Calculated properties

Si: the Si(001) surface with 1 B, 1 Ge and 1 Si added, structure fe5ebf by r²SCAN → energy change from the start -2.12 eV
Pb3ZnSnGe4O14 in P1, triclinic by r²SCAN → calculated direct band gap 3.37 eV
BaMg2Ag3 in I4/mmm, (001) surface by PET-MAD → ETS for NH3 dissociation (relaxed and evaluated with an ML potential) 0.12 eV, non-dissociative NH3 adsorption energy for structures optimised and evaluated with a machine-learning interatomic potential -0.52 eV, co-adsorption energy of neighbouring NH3 fragments from a machine-learning interatomic potential at its own optimised geometries -1.50 eV
Ta2Ir3B5 in Imm2, orthorhombic by r²SCAN → formation energy from the elements -0.53 eV per atom